Calculated properties

According to AM05, NaCl-type InP ((001)-plane biaxial strain: -1.5%) has a density of states within about 0.2 eV of the Fermi level of 0.535 states/eV per atom, a mean Fermi velocity of 7.346 10⁵ m/s, an energy relative to the unstrained cell of 5.062 meV/atom and a mean in-plane stress, positive in tension of -2.900 GPa.

According to PET-OMat-S (machine-learned potential), trigonal CrMoSi2C4 (space group P3m1) has an elastic constant C44 of 55.88 GPa, a Poisson's ratio (Hill average) of 0.316, a longitudinal speed of sound in a polycrystal of 7.892 km/s, a transverse speed of sound in a polycrystal of 4.096 km/s and an elastic Debye temperature of 610.0 K.

According to MACE-MPA-0 (machine-learned potential), rhombohedral Li3SbS3 (space group R-3) has a volume of 20.7 Å³/atom.

At the HISS level, hexagonal VSe (space group P6_3/mmc) ((10-10)-plane biaxial strain: +2.4%) (remark: not the ground state) shows a largest spin moment on one atom of 2.759 μB.

At the r²SCAN level, Ti3NbAl12 (space group Im-3m) shows a lattice constant a of 7.917 Å, a density of 3.750 g/cm³ and a mean distance to the nearest neighbour of 2.786 Å.

At the vdW-DF-cx level, trigonal Sn3Si5C6Ge2 (space group P3m1) ((0001)-plane biaxial strain: +0.8%) shows a density of states within about 0.4 eV of the Fermi level of 0.126 states/eV per atom.

At the PET-OMat-S (machine-learned potential) level, orthorhombic Ag4InSn2Sb (space group Pmm2) shows a bulk modulus of 58 GPa.

At the MACE-MPA-0 (machine-learned potential) level, Ba2BiPbS6 (space group P4/mmm) shows a lowest optical phonon at the zone centre (negative if imaginary) of -82.54 cm⁻¹.